Calculated properties

Formula; Space group; Case; Functional; Remark; Result
hexagonal Ga2S3; -; selenium at the gallium position (site 1 of 2), 1-in-12 replacement; MGGAC; -; "total spin moment m_s of the cell 1.003 μ_B; largest local spin magnetic moment μ_spin 0.283 μ_B"
CuB2SnO6; P-1; neutral O vacancy (site 2 of 3), 30-atom cell; r2SCAN; -; "total spin moment m_s of the cell 1 μ_B; largest local spin magnetic moment μ_spin 0.502 μ_B"
NiO; Fm-3m; C substituting for O, 1 in 16; r2SCAN; not the ground state; "total spin moment m_s of the cell 28 μ_B; largest local spin magnetic moment μ_spin 1.696 μ_B"
La3NiInS7; P63; Cl substituting for S (site 1 of 3), 1 in 14; PBEsol; not the ground state; "total spin moment m_s of the cell 3 μ_B; largest local spin magnetic moment μ_spin 1.024 μ_B"
Ca2ScMoO6; C2/m; nitrogen at the oxygen position (4-fold site), dopant: N, 8.33%; HISS; -; "total spin moment m_s of the cell 1 μ_B; largest local spin magnetic moment μ_spin 0.623 μ_B"
ScAl5N6; P31m; neutral aluminum vacancy (site 1 of 2), supercell size: 36 atoms; HLE17; -; "total spin moment m_s of the cell 3 μ_B; largest local spin magnetic moment μ_spin 0.630 μ_B"
K2NaCrF6; Fm-3m; neutral K vacancy, 30-atom cell; PBEsol; -; "total spin moment m_s of the cell 8 μ_B; largest local spin magnetic moment μ_spin 2.318 μ_B"
Cd3B2O6; P-1; neutral cadmium vacancy (site 3 of 3), supercell size: 44 atoms; r2SCAN; -; "total spin moment m_s of the cell 2 μ_B; largest local spin magnetic moment μ_spin 0.387 μ_B"
BaP2O4H4; Ccce; Cl substituting for O, 1 in 16; PBEsol; -; "total spin moment m_s of the cell 1 μ_B; largest local spin magnetic moment μ_spin 0.573 μ_B"
AgCuHgSnS4; I-4; manganese at the copper position, 1-in-8 replacement; HSE06+SOC; -; "total spin moment m_s of the cell 5.998 μ_B; largest local spin magnetic moment μ_spin 4.433 μ_B; maximum absolute local orbital moment 0.000 μ_B"
CsK2Br3; P-3m1; neutral bromine vacancy (next to 3 Cs and 3 K), supercell size: 24 atoms; MVS; -; "total spin moment m_s of the cell 1.041 μ_B; largest local spin magnetic moment μ_spin 0.013 μ_B"
RbBC4N4; I4_1/a; neutral rubidium vacancy, supercell size: 40 atoms; Hartree-Fock; -; "total spin moment m_s of the cell 1 μ_B; largest local spin magnetic moment μ_spin 0.279 μ_B"
Mg2SiO4; Cmc2_1; manganese at the silicon position, 1-in-6 replacement; r2SCAN; -; "total spin moment m_s of the cell 3 μ_B; largest local spin magnetic moment μ_spin 2.587 μ_B"
Na2Te3Mo3O16; C2; neutral sodium interstitial, supercell size: 24 atoms; PBEsol; doubtful: the cell isn't fully relaxed; "total spin moment m_s of the cell 1 μ_B; largest local spin magnetic moment μ_spin 0.200 μ_B"
KPtO6I; P312; fluorine at the oxygen position, 1-in-18 replacement; LDA; -; "total spin moment m_s of the cell 1 μ_B; largest local spin magnetic moment μ_spin 0.195 μ_B"
Sr2AlNbO6; Fm-3m; cadmium at the niobium position, 1-in-4 replacement; r2SCAN+D3(BJ); -; "total spin moment m_s of the cell 3 μ_B; largest local spin magnetic moment μ_spin 0.289 μ_B"
InGa5Sb6; P2; titanium at the gallium position (site 2 of 3), 1-in-10 replacement; PBEsol; doubtful: the moment doesn't fit the electron count, so bands are partly filled on this k-mesh; "total spin moment m_s of the cell 0.889 μ_B; largest local spin magnetic moment μ_spin 0.729 μ_B"
MgFe2O4; P2/m; manganese at the iron position, 1-in-8 replacement; WC; -; "total spin moment m_s of the cell 1 μ_B; largest local spin magnetic moment μ_spin 3.476 μ_B"
Mg2Cd2SeTe3; R3m; vanadium at the cadmium position (next to 4 Te), 1-in-8 replacement; r2SCAN; doubtful: the run may have ended in a false, metastable or unconverged electronic or spin state; "total spin moment m_s of the cell 2.926 μ_B; largest local spin magnetic moment μ_spin 2.638 μ_B"
In3AlP4; I-42m; neutral In vacancy (site 2 of 2), 32-atom cell; PBEsol; doubtful; "total spin moment m_s of the cell 0.183 μ_B; largest local spin magnetic moment μ_spin 0.020 μ_B"
Na2MgH4S2O8; P-1; As substituting for O (site 4 of 4), 1 in 16; PBEsol+SOC; -; "total spin moment m_s of the cell 0.995 μ_B; largest local spin magnetic moment μ_spin 0.317 μ_B; maximum absolute local orbital moment 0.015 μ_B"
FrAg2CuSe2; C2/m; neutral silver vacancy, supercell size: 24 atoms; r2SCAN; doubtful: the moment doesn't fit the electron count, so bands are partly filled on this k-mesh; "total spin moment m_s of the cell 0.888 μ_B; largest local spin magnetic moment μ_spin 0.127 μ_B"
PdF4; Fdd2; oxygen at the fluorine position (1-fold site), dopant: O, 12.5%; HLE17; -; "total spin moment m_s of the cell 1.002 μ_B; largest local spin magnetic moment μ_spin 0.946 μ_B"
Cs2TlTiCl6; R-3; neutral Cl vacancy, 30-atom cell; r2SCAN; -; "total spin moment m_s of the cell 4 μ_B; largest local spin magnetic moment μ_spin 1.256 μ_B"